When a chromium-for-silicon substitution in β-YPS (16.7% Cr-doped) is calculated with r2SCAN meta-GGA, the net spin moment of the cell is 2 μB and the largest spin moment on one atom is 1.588 μB.